Calculated properties

Q: What does HSE06 give for LiCuZnSiS4 [I-4]?
A: The calculated band gap Eg is 3.8 eV.

Q: What does r2SCAN give for Zr2MoC3 [C2/m, #12]?
A: The calculated band gap Eg is 0.0 eV.

Q: What does BEEF-vdW give for NbGaGe [Cmcm]?
A: The calculated band gap Eg is 0.0 eV.

Q: What does HSE06 give for Mg2Al2GeTe3 [P21, #4]?
A: The calculated band gap Eg is 1.6 eV.

Q: What does HSE06 give for Li2BiSbS4 [Pmn21]?
A: The calculated band gap Eg is 2.3 eV.

Task: estimate the HSE06 result for CaMgAlPN4 [Pc, #7].
Answer: calculated band gap Eg 4.4 eV

Task: estimate the r2SCAN+D4 result for LiB2C2 [R-3m, #166].
Answer: calculated band gap Eg 0.0 eV

Q: What does G0W0 with spin-orbit coupling give for CdBe4Te5 [Imm2, #44]?
A: The calculated band gap Eg is 2.6 eV.

Q: What does r2SCAN give for Sc3IrO [Cmcm, #63]?
A: The calculated band gap Eg is 0.0 eV.

Q: What does r2SCAN give for Mn3SnC [Pm-3m, #221]?
A: The calculated band gap Eg is 0.0 eV.

Task: estimate the HSE06 result for K2SbAsF10 [P-1].
Answer: calculated band gap Eg 5.0 eV

Q: What does HSE06 give for BaAl2ZrO6 [C2/c, #15]?
A: The calculated band gap Eg is 6.4 eV.

Task: estimate the HSE06 result for AgInGeS4 [I-4, #82].
Answer: calculated band gap Eg 2.7 eV

Task: estimate the HSE06 result for YAuO3 [Pbcm, #57].
Answer: calculated band gap Eg 3.8 eV

Task: estimate the HSE06 result for Y8MgCd3Se16 [P-4m2, #115].
Answer: calculated band gap Eg 1.6 eV

Q: What does r2SCAN give for PbThI6 [P-31c]?
A: The calculated band gap Eg is 3.4 eV.

Task: estimate the HSE06 result for K8Sr8BiV7O32 [P1, #1].
Answer: calculated band gap Eg 3.9 eV

Q: What does r2SCANh give for Pb16Zr4Ti12O47Se [I4mm, #107]?
A: The calculated band gap Eg is 2.8 eV.

Task: estimate the an optimally tuned hybrid with spin-orbit coupling result for Ca6N2Te3 [R-3c, #167].
Answer: calculated band gap Eg 3.0 eV

Q: What does r2SCAN give for MoFe17NiAs10 [P2, #3]?
A: The calculated band gap Eg is 0.0 eV.

Q: What does r2SCAN+rVV10 give for Y3MgONSe3 [P21/m, #11]?
A: The calculated band gap Eg is 1.1 eV.

Q: What does HSE06 give for HgBeS2 [I-42d, #122]?
A: The calculated band gap Eg is 2.5 eV.

Task: estimate the HSE06 result for sodium magnesium hydride [P63/mmc, #194].
Answer: calculated band gap Eg 3.1 eV

Task: estimate the HSE06 result for Gd2VO2Se2 [R-3m, #166].
Answer: calculated band gap Eg 2.6 eV